Simulation summary

GaAlN2 (Pmn21), (100) surface, 4.7 Å film
functional: DFT (LDA)
ionization energy: 5.76 eV

ZnTe, (10-10) film, about 7 Å thick, with S for the outermost Te
functional: DFT (PBE)
ionization energy: 5.90 eV

Sr₂MgB₂O₆ (C2/m, No. 12), (100) surface, slab thickness = 4.0 Å
functional: DFT (PBEsol)
ionization energy: 4.13 eV

CaCdBr₄ (C2/m, No. 12), isolated sheet, layer count 1
functional: PBE+D3(BJ)
ionization energy: 7.38 eV

GeSSe (P3m1, No. 156), isolated sheet, 2-layer stack
functional: r²SCAN+D3(BJ)
remark: doubtful
ionization energy: 5.73 eV

NaCl (common salt), (110) surface, slab thickness = 18.1 Å
functional: DFT (PBE)
ionization energy: 6.27 eV
observed: NaCl (Fm-3m): ionisation energy = 8.54 eV (photoelectric threshold)

In₂SeS (P6₃mc, No. 186), isolated sheet, 2-layer stack
functional: HSE06@PBE
remark: doubtful
ionization energy: 6.49 eV

AlTaO4 (Pbcn), (010) surface, 11.4 Å film
functional: DFT (PBE)
ionization energy: 6.99 eV

Al₂TeS, isolated sheet
functional: DFT (r2SCAN)
remark: doubtful
ionization energy: 5.21 eV

r-boron nitride, isolated sheet, 5-layer stack
functional: HSE06@PBE
remark: doubtful
ionization energy: 6.13 eV

Na₂PbO₂ (sodium plumbite) (P2₁2₁2₁, No. 19), (010) surface, slab thickness = 10.1 Å
functional: DFT (r2SCAN)
ionization energy: 4.13 eV

Ga2AlSb3 (Imm2), (100) surface, 8.7 Å film
functional: DFT (r2SCAN)
ionization energy: 4.86 eV

Sn₂GeSi (R3m, No. 160), (11-20) surface, H-capped slab of thickness 8.6 Å
functional: HSEsol
ionization energy: 4.92 eV

InGaSTe (Pmn21), (100) surface, 6.1 Å film
functional: PBE0@PBE
ionization energy: 5.91 eV

InAlO3 (C2/m), (100) surface, 18.9 Å film
functional: PBE+D3(BJ)
ionization energy: 6.61 eV

BiSbTe₃ (P2₁/m, No. 11), isolated sheet, 2-layer stack
functional: HSE06@PBE
ionization energy: 4.85 eV

Zr₄SeS₇, isolated sheet
functional: HSE06@PBE
ionization energy: 6.86 eV

InGa5P6 (Cm), (010) surface, 17.5 Å film
functional: DFT (PBEsol)
ionization energy: 5.30 eV

Li₂CuO₂ (dilithium cuprate) (Immm, No. 71), (010) surface, slab thickness = 7.4 Å
functional: DFT (r2SCAN)
ionization energy: 3.85 eV

Ga₃AlAs₂P₂ (Cm, No. 8), (010) surface, slab thickness = 9.8 Å
functional: DFT (PBE)
ionization energy: 5.20 eV

CdHg₂SeTe₂ (P3m1, No. 156), (11-20) surface, slab thickness = 9.2 Å
functional: r²SCAN+rVV10
ionization energy: 5.38 eV

tetragonal potassium hydrogen fluoride, (100) surface, slab thickness = 8.4 Å
functional: DFT (LDA)
ionization energy: 8.46 eV

TiSnS₄ (Imma, No. 74), (110) surface, slab thickness = 5.1 Å
functional: DFT (LDA)
ionization energy: 6.10 eV

wurtzite gallium monophosphide, (10-10) surface, slab thickness = 10.1 Å
functional: DFT (PBE)
ionization energy: 5.25 eV
observed: GaP (F-43m): ionisation energy = 6 eV (approximate)

GaS (gallium monosulfide), isolated sheet
functional: PW91
ionization energy: 6.32 eV

GaAl₄AsSb₄ (P1, No. 1), (010) surface, slab thickness = 4.3 Å
functional: DFT (r2SCAN)
ionization energy: 5.42 eV

Li₂AgP (P6₃/mmc, No. 194), (0001) surface, slab thickness = 3.8 Å
functional: DFT (r2SCAN)
ionization energy: 1.90 eV

InN (indium mononitride), (10-10) thin film, approx. thickness 12 Å, Al instead of the outermost In
functional: HSE06@PBE
ionization energy: 5.90 eV

La₂FeO₂S₂ (C2/m, No. 12), (010) surface, slab thickness = 5.8 Å
functional: DFT (PBEsol)
ionization energy: 2.28 eV

Cs2Se3 (Cmc21), (100) surface, 8.1 Å film
functional: DFT (PBEsol)
ionization energy: 4.35 eV

CuInS₂ (copper indium disulfide) (P6₃/mmc, No. 194), (11-20) surface, slab thickness = 9.8 Å
functional: DFT (r2SCAN)
ionization energy: 5.63 eV
observed: CuInS2 (I-42d): ionisation energy = 5.05 eV

SnGeO₄ (Cmmm, No. 65), (100) surface, slab thickness = 6.5 Å
functional: DFT (PBEsol)
ionization energy: 8.18 eV